DFT results

Crystal & Theory & Remark & Result \\
\hline
tetragonal AuI(001)/tetragonal SnO$_2$(100) & r2SCAN+rVV10 & - & work of separation 0.213 J/m^2; minimum interfacial distance 3.06 Å; dipole potential step across the interface -0.656 eV \\
rhombohedral KTbS$_2$(10$\bar{1}$1)/tetragonal CuGaS$_2$(110) & r2SCAN+rVV10 & - & work of separation 0.386 J/m^2; minimum interfacial distance 2.28 Å; dipole potential step across the interface -1.38 eV \\
tetragonal TiAlN$_2$(001) [rock salt (100)]/anti-Ruddlesden–Popper Ca$_4$Bi$_2$O(001) & r2SCAN+rVV10 & this method failed a lab check: work of separation & work of separation 0.828 J/m^2 \\
Pb(111) on rutile-structured SnO$_2$(100) & r2SCAN+rVV10 & this method failed a lab check: a work of adhesion's change between two substrates & work of separation 0.680 J/m^2; metal–substrate work of adhesion W$_a$ (not exceeding 2σ_metal) 0.684 J/m^2; angle of contact 62.0 degrees \\
zircon-type ZrSiO$_4$(110)/γ-Li$_3$PO$_4$(100) & r2SCAN+rVV10 & - & work of separation 0.491 J/m^2; minimum interfacial distance 2.00 Å; dipole potential step across the interface 1.21 eV \\
cubic CsF(110)/tetragonal CuGaSe$_2$(101) & r2SCAN+rVV10 & - & work of separation 0.498 J/m^2; minimum interfacial distance 1.82 Å; dipole potential step across the interface -1.70 eV \\
rutile CoF$_2$(100)/cubic Ge(110) & r2SCAN+rVV10 & - & work of separation 1.03 J/m^2; minimum interfacial distance 1.87 Å; dipole potential step across the interface 0.185 eV \\
antiperovskite Ti$_3$InN(110)/hexagonal MoS$_2$(0001) & r2SCAN+rVV10 & this method failed a lab check: work of separation & work of separation 2.20 J/m^2 \\
P21/m HfSe3(001) on F-43m ErNiSb(110) & r2SCAN+rVV10 & - & work of separation 1.23 J/m^2; minimum interfacial distance 2.34 Å; dipole potential step across the interface 0.956 eV \\
tetragonal InGaP$_2$(100) [zincblende (110)]/cubic GaAs(110) & r2SCAN+rVV10 & - & work of separation 1.84 J/m^2; minimum interfacial distance 2.35 Å; dipole potential step across the interface 0.176 eV \\
P4mm BaTiO3(110) on Fm-3m Li2Te(111), fit 2 & r2SCAN+rVV10 & - & work of separation 0.665 J/m^2; minimum interfacial distance 1.84 Å; dipole potential step across the interface -0.177 eV \\
fcc Au(111)/tetragonal BaCu$_2$O$_2$(100) & r2SCAN+rVV10 & this method failed a lab check: work of separation & work of separation 1.19 J/m^2 \\
WC-type MoP(10$\bar{1}$0)/α-MoB(001) & r2SCAN+rVV10 & - & work of separation 2.72 J/m^2; minimum interfacial distance 2.48 Å; Φ(MoP) − Φ(MoB) 0.717 eV \\
cubic HfRu(111)/tetragonal Ga$_2$Te$_5$(100) & r2SCAN+rVV10 & this method failed a lab check: work of separation & work of separation 2.99 J/m^2 \\
cubic InP(111)B/antifluorite Li$_2$O(111) & r2SCAN+rVV10 & - & work of separation 0.757 J/m^2; minimum interfacial distance 2.19 Å; dipole potential step across the interface 2.88 eV \\
hexagonal Mg(10$\bar{1}$1)/cubic LaPd$_3$(110) & r2SCAN+rVV10 & - & work of separation 2.97 J/m^2; minimum interfacial distance 2.53 Å; Φ(Mg) − Φ(LaPd$_3$) -0.365 eV \\